Computed values

Formula, Space group, Functional, Result
Cs₂NaGaAs₂, "Ibam, no. 72", HSEsol, calculated smallest direct gap 1.78 eV; crystal density 4.60 g/cm3
wurtzite-derived Zn₃MoN₄, -, G₀W₀@r2SCAN, G0W0-corrected r2SCAN minimum direct band gap 3.58 eV; r2SCAN-based G0W0 direct–fundamental gap difference 0.24 eV
Li₅GeN₃, "Cc, no. 9", DFT (r2SCAN), atomic volume 9.1 Å3/atom
CsMnFeSe₃, "C2/m, no. 12", r2SCAN+rVV10, ΔEf -0.94 eV per atom
(C₃H₇ON)(CH₄ON₂)₃, "P1̄, no. 2", r2SCAN+rVV10, ΔEf -0.49 eV per atom
Sc₃As₂, "P4/mbm, no. 127", DFT (r2SCAN), ΔEf -1.28 eV per atom
La2MgMoO6, P-1, r2SCAN+U, ΔEf -3.18 eV per atom
Y₅Fe₂Te₂, "Cmcm, no. 63", DFT (r2SCAN), crystal density 5.82 g/cm3; cohesion energy 4.53 eV per atom; DOS at the Fermi level 0.41 per eV per atom
Ni₂MnGe, "Pmma, no. 51", DFT (r2SCAN), total magnetic moment per atom 1.16 Bohr magnetons per atom
PdPtBr₄, "C2/c, no. 15", HSE06+D3, calculated band gap 1.72 eV
FeCr₂O₇, "C2, no. 5", PBE+U, atomic volume 14.5 Å3/atom
Cu3Au-type Pt₃Pb, -, the RPA on formation and cohesion (on PBEsol's orbitals), formation energy E_f at the RPA level -0.17 eV per atom
Eu₃AuO₆, "P1̄, no. 2", DFT (r2SCAN), crystal density 8.72 g/cm3; E_hull (compound itself excluded from the hull) -18 meV per atom; cohesion energy 5.17 eV per atom
cesium perbromate, "I4₁/amd, no. 141", hybrid DFT (HSE06), calculated band gap 5.61 eV
MnTaF₆, "P1̄, no. 2", r2SCAN+U, largest local moment 4.27 μ_B; μ0M 0.39 T
Cr₃V₁₆O₁₈F₂, "P1̄, no. 2", r2SCAN+U, atomic volume 10.5 Å3/atom
ThCoSn, "P6̄2m, no. 189", DFT (r2SCAN), ΔEf -0.43 eV per atom
CrMnFe₄As₂, "P4/nmm, no. 129", DFT (r2SCAN), crystal density 7.20 g/cm3; E_hull (compound itself excluded from the hull) 56 meV per atom; cohesion energy 4.05 eV per atom; DOS at the Fermi level 0.51 per eV per atom
ScTiSiP, "Pmmn, no. 59", DFT (r2SCAN), calculated band gap 0.00 eV
Pt₅HgP, "P4/mmm, no. 123", DFT (r2SCAN), crystal density 18.00 g/cm3; E_hull (compound itself excluded from the hull) -5 meV per atom; cohesion energy 4.86 eV per atom; DOS at the Fermi level 0.39 per eV per atom
PbFeF7, C2/m, r2SCAN+U, crystal density 5.45 g/cm3; E_hull (compound itself excluded from the hull) 30 meV per atom
Fe2S, Pnma, r2SCAN+rVV10, crystal density 6.28 g/cm3; E_hull (compound itself excluded from the hull) 281 meV per atom; cohesion energy 4.38 eV per atom; DOS at the Fermi level 0.38 per eV per atom
Cs₂MnCl₅, "P4/mmm, no. 123", r2SCAN+U, atomic volume 33.9 Å3/atom
AuAlO2, I-4m2, hybrid DFT (HSE06), atomic volume 13.8 Å3/atom